short-circuited W(110)/Pca2_1-Hf0.5Zr0.5O2(001)/W(110) heterostructure, film: ordered alloy of 8 cation planes, electrodes: bcc W strained to the film, interfaces: abrupt, single domain, P reference: cubic fluorite, added N at top interface: 1/2 per outermost cation, P direction: toward top interface
functional: LDA on r2SCAN+rVV10 geometries
remark: not checked against measurements
out-of-plane electric field in the film (negative when opposite to the polarization): 1.2 MV/cm

tetragonal-phase (P4mm) PbZr0.5Ti0.5O3(001) with NbO2-terminated SrNbO3(001) top and bottom contacts shorted together, 17 cation planes thick, ending in PbO, ordered alloy, cubic perovskite SrNbO3 strained to fit the film, abrupt single-domain model
functional: TASK on r2SCAN+rVV10 geometries
remark: not checked against measurements; sensitive to spin; carriers spilled into the film in r2SCAN+rVV10, so barriers and fields reflect a pinned band edge, not the interface
out-of-plane electric field in the film (negative when opposite to the polarization): -1.8 MV/cm

a shorted capacitor of polar (Pca21) HfO2 (001) between Nb(110) electrodes, 8 cation planes thick, bcc Nb strained to fit the film, abrupt single-domain model, polarization counted from cubic fluorite
functional: TASK on r2SCAN+rVV10 geometries
remark: not checked against measurements
out-of-plane electric field in the film (negative when opposite to the polarization): 1.4 MV/cm

wurtzite-type AlN(0001) capacitor with Co-terminated CoSi2(001) electrodes at zero bias, 8-cation-layer film, CaF2-type CoSi2 strained to the film lattice, abrupt monodomain model
functional: LDA on r2SCAN+rVV10 geometries
remark: not checked against measurements; an electrode reconstructed
out-of-plane electric field in the film (negative when opposite to the polarization): -7.4 MV/cm

metal-ferroelectric-metal stack of (001)-oriented P4mm BaTiO3 and Pt(001) electrodes at zero bias, 21 cation planes thick, ending in TiO2, fcc Pt strained to fit the film, abrupt single-domain model
functional: TASK on r2SCAN+rVV10 geometries
remark: not checked against measurements; carriers spilled into the film in r2SCAN+rVV10, so barriers and fields reflect a pinned band edge, not the interface
out-of-plane electric field in the film (negative when opposite to the polarization): -1.9 MV/cm

wurtzite Al0.67Sc0.33N(0001) thin-film capacitor with its top and bottom Ir(111) electrodes shorted together, 8 cation layers thick, ordered alloy with minority cations in zigzag chains, fcc Ir strained to match the film, abrupt interfaces, single domain
functional: RPBE on r2SCAN+rVV10 geometries
remark: not checked against measurements
out-of-plane electric field in the film (negative when opposite to the polarization): 2.4 MV/cm

a shorted capacitor of wurtzite AlN (0001) between NbO2-ended SrNbO3(001) electrodes, 8 cation planes thick, cubic perovskite SrNbO3 strained to fit the film, abrupt single-domain model
functional: LDA on r2SCAN+rVV10 geometries
remark: not checked against measurements; the electrode is strained by up to 5.7%; an electrode reconstructed
out-of-plane electric field in the film (negative when opposite to the polarization): -2.1 MV/cm

a shorted capacitor of wurtzite Al0.67Sc0.33N (0001) between Nb-ended NbN(111) electrodes, 8 cation planes thick, ordered alloy with zigzag chains of the rarer cation, rock-salt NbN strained to fit the film, abrupt single-domain model
functional: PBEsol in Quantum ESPRESSO on r2SCAN+rVV10 geometries
remark: not checked against measurements; the electrode is strained by up to 5.0%; a band edge may be pinned at the Fermi level
out-of-plane electric field in the film (negative when opposite to the polarization): -3.4 MV/cm

wurtzite Ga0.67Sc0.33N(0001) thin-film capacitor with its top and bottom Pt(111) electrodes shorted together, 8 cation layers thick, ordered alloy with minority cations in zigzag chains, fcc Pt strained to match the film, abrupt interfaces, single domain
functional: RPBE on r2SCAN+rVV10 geometries
remark: not checked against measurements
out-of-plane electric field in the film (negative when opposite to the polarization): 1.4 MV/cm

short-circuited capacitor of (100)-oriented tetragonal HfO2 (space group P42/nmc) with (110)-oriented tungsten electrodes, 8 cation planes thick, clamped to the polar phase's lattice, pseudocubic indices, fourfold axis in the plane along the polar phase's long axis, bcc W strained to fit the film, abrupt single-domain model
functional: r2SCAN+rVV10
remark: not checked against measurements
absolute value of the out-of-plane field Ez in the film: 0.1 MV/cm

short-circuited Mo(110)/Pca2_1-Hf0.5Zr0.5O2(001)/Mo(110) heterostructure, 8 cation planes thick, ordered alloy, bcc Mo strained to fit the film, abrupt single-domain model, polarization counted from cubic fluorite, with Ta in place of all the outermost cations and 1/2 O added for each outermost cation at its top interface, polarized toward the top interface
functional: TASK on r2SCAN+rVV10 geometries
remark: not checked against measurements
out-of-plane electric field in the film (negative when opposite to the polarization): -2.2 MV/cm

a shorted capacitor of wurtzite AlN (0001) between Nb-ended NbN(111) electrodes, 8 cation planes thick, rock-salt NbN strained to fit the film, abrupt single-domain model
functional: LDA on r2SCAN+rVV10 geometries
remark: not checked against measurements; an electrode reconstructed
out-of-plane electric field in the film (negative when opposite to the polarization): -2.8 MV/cm